Formula & Space group & System & Method & Remark & Result \\
\hline
La$_4$PtO$_8$ & Cmmm, orthorhombic & with the lattice vectors of La$_4$NiO$_8$ & PBEsol & - & harmonic mean of the directional hole effective masses 3.993 m_e \\
Ca$_2$ZnAsSb & Cmc2$_1$, orthorhombic & - & r2SCAN & - & harmonic mean of the directional hole effective masses 0.217 m_e \\
C$_{16}$H$_{28}$CuN$_2$O$_2$ & C2/c, monoclinic & - & r²SCAN+D3(BJ) & doubtful: the cell isn't fully relaxed & harmonic mean of the directional hole effective masses 5.742 m_e; maximum local spin moment 0.614 μ_B \\
ScHf$_2$NbO$_8$ & I$\bar{4}$m2, tetragonal & with the lattice vectors of AlHf$_2$NbO$_8$ & AM05 & - & harmonic mean of the directional hole effective masses 2.898 m_e \\
KVCl$_6$ & F$\bar{4}$3m, cubic & - & rSCAN & doubtful & harmonic mean of the directional hole effective masses 1.959 m_e \\
Ba$_2$Mg$_2$Sb$_3$ & C2/m, monoclinic & +1% axial strain along [001] at fixed cross-section & r2SCAN & - & harmonic mean of the directional hole effective masses 0.452 m_e; E(ε) − E(0) 0.705 meV/atom; uniaxial stress σ (positive in tension) 0.710 GPa \\
InAl$_5$Sb$_6$ & Pm, monoclinic & - & LDA & - & harmonic mean of the directional hole effective masses 0.159 m_e \\
LiNa$_2$VSe$_4$ & I$\bar{4}$2m, tetragonal & - & PBEsol & - & harmonic mean of the directional hole effective masses 0.614 m_e \\
CdTiN$_2$ & P3m1, trigonal & with the lattice vectors of ZnTiN$_2$ & r²SCAN+rVV10 & - & harmonic mean of the directional hole effective masses 0.427 m_e \\
Hf$_2$Zr$_2$S$_7$Se & P3m1, trigonal & +2% axial strain along [0001] at fixed cross-section & r2SCAN & - & harmonic mean of the directional hole effective masses 0.328 m_e \\
Na$_4$AuH$_3$ & Fmmm, orthorhombic & - & r2SCAN & - & harmonic mean of the directional hole effective masses 0.655 m_e \\
CaMg$_5$Se$_6$ & C2/m, monoclinic & +1.6% equibiaxial strain in (100), other strain components zero & GLLB-SC & - & harmonic mean of the directional hole effective masses 0.479 m_e \\